DFT results

MACE-MPA-0 (machine-learned potential) gives a neutral Mg vacancy (site 2 of 2) in Mg4SnSiO8 (P3m1) (42-atom cell, from the pure elements) a formation energy of 7.56 eV.
PBEsol predicts that neutral v_Mg (next to 3 S and 1 Se) in Mg2Zn3S4Se (Cm, #8) (simulation box of 30 atoms) has a computed largest energy gap near the Fermi level of 2.086 eV and a computed energy of the lowest unoccupied state relative to the highest occupied state of 0.000 eV.
HSE12s gives the (100) surface of HfTaC2 (P4/nmm) (4.8 Å film) a WF of 3.80 eV.
LDA predicts that SrPb2O2BrCl (P-1, #2) has a computed E_gap of 2.21 eV.